First-principles data

crystal  case  functional  remark  result
SiO2(101) (α-cristobalite, 4.9 single silanols/nm²)  band of the Si-O stretch of OH bonded to Si (mixed with the motion of the slab's own bonds; the lower in wavenumber of 2 such; one mode per cell) at the reacting site after the step O-Hf(C5H5)(NMe2)2* → O-HfH(C5H5)(NMe2)* + MeN=CH2 (earlier: HfCp(NMe2)3 binds at O-H and loses NMe2 as HNMe2), 1.6 nm² per periodic cell  rev-vdW-DF2  the product may have lower forms  average length of the bonds undergoing the stretching vibration 1.642 Å
H/Si(110) (H-capped everywhere but the reacting site)  band of the Si-C stretch of CH3 bonded to Si (mixed with the wag of SiH2 bonded to C and Ge; one mode per cell) at the reacting site after the step SiH3CH3(g) → SiH2CH3* + H* (at two bonded surface atoms (bare Ge and bare Ge)), 1.3 nm² per periodic cell  rev-vdW-DF2  the product may have lower forms  average length of the bonds undergoing the stretching vibration 1.884 Å
hydroxylated α-Al2O3(0001), with 15.3 bridging OH per nm²  band of the C-C stretch of CH3 bonded to C (mixed with the C-C stretch of C bonded to three C and Ru; skeletal bend at Ru bonded to six C and O; the lower in wavenumber of 2 such; one mode per cell) at the reacting site after the step Ru(dmbd)(CO)3 → Ru(dmbd)(CO)2* + CO (dmbd = 2,3-dimethylbutadiene), 1.4 nm² cell  r²SCAN+rVV10  the product may have lower forms  average length of the bonds undergoing the stretching vibration 1.499 Å; Cartesian interatomic force constant along the bond 20.6 eV/Å²; participation of the named motion in the band 38 %
pristine Ir(111) slab  band of the antisymmetric C-H stretch of CH3 bonded to N (2 modes per cell) at the reacting site before the step SiMe3* → SiMe2* + Me* (earlier: SiMe3(NMe2) dissociates at its bond to NMe2), 1.0 nm² per periodic cell  PBEsol  -  average length of the bonds undergoing the stretching vibration 1.106 Å
amorphous InGaZnO4 with 6.9 OH/nm²  band of the O-H stretch of OH bonded to Ga (one mode per cell) at the reacting site before the step O-H* + O-Si(SiCl3)Cl2* → (O)2Si(SiCl3)Cl* + HCl (earlier: Si2Cl6 binds at O-H and loses Cl as HCl; SiCl3 = trichlorosilyl), 1.2 nm² per periodic cell  PBEsol  one small patch, and a learned potential made the glass  average length of the bonds undergoing the stretching vibration 0.973 Å
β-Si3N4(0001) with NH2 and NH coverages of 6.0 and 6.0 nm⁻²  band of the Si-N stretch of NH2 bonded to Si (mixed with the bend of NH bonded to two Si; motion of the slab's own bonds; 2 modes per cell) at the reacting site after the step N-HfCl3* + NH3 → N-HfCl2(NH2)* + HCl (earlier: HfCl4 binds at N-H and loses Cl as HCl), 1.5 nm² per periodic cell  PBEsol  the product may have lower forms  average length of the bonds undergoing the stretching vibration 1.745 Å
pristine Mo(110) slab  band of the Si-C stretch of CH3 bonded to Si (one mode per cell) at the reacting site before the step Cl* + SiMe3* → SiMe3Cl (earlier: SiMe3Cl dissociates at its bond to Cl), 1.1 nm² per periodic cell  rev-vdW-DF2  -  average length of the bonds undergoing the stretching vibration 1.906 Å
bare Ru(0001)  band of the C-C stretch of CH3 bonded to C (mixed with the skeletal bend at C bonded to two C and O; the 3rd highest in wavenumber of 3 such; 2 modes per cell) at the reacting site after the step Cu(acac)2 → Cu(acac)* + acac*, 1.0 nm² cell  r²SCAN+rVV10  the product may have lower forms  average length of the bonds undergoing the stretching vibration 1.505 Å; Cartesian interatomic force constant along the bond 17.7 eV/Å²; participation of the named motion in the band 35 %
Si0.5Ge0.5(100)-(2×1) at 1 ML H coverage (one H on each dimer atom)  band of the symmetric C-H stretch of CH3 bonded to C (3 modes per cell) at the reacting site after the step Si-H* + Hf(NEtMe)4 → Si-Hf(NEtMe)3* + HNEtMe, 1.2 nm² per periodic cell  r²SCAN+rVV10  one random arrangement of the alloy; the product may have lower forms  average length of the bonds undergoing the stretching vibration 1.093 Å; Cartesian interatomic force constant along the bond 29.7 eV/Å²
pristine Al(111) slab  band of the antisymmetric C-H stretch of CH3 bonded to Al (2 modes per cell) at the reacting site after the step SiMe3* → SiMe2* + Me* (earlier: SiMe3(NMe2) dissociates at its bond to NMe2), 1.1 nm² per periodic cell  r²SCAN+rVV10  the product may have lower forms  average length of the bonds undergoing the stretching vibration 1.096 Å; Cartesian interatomic force constant along the bond 29.7 eV/Å²
hydroxylated (-111) surface of monoclinic HfO2 with 2.3 terminal OH/nm² and 2.3 bridging OH/nm²  band of the antisymmetric C-H stretch of CH3 bonded to C (2 modes per cell) at the reacting site after the step O-H* + Si(nPr)Cl3 → O-Si(nPr)Cl2* + HCl, 1.3 nm² per periodic cell  r²SCAN+rVV10  the product may have lower forms  average length of the bonds undergoing the stretching vibration 1.094 Å; Cartesian interatomic force constant along the bond 29.6 eV/Å²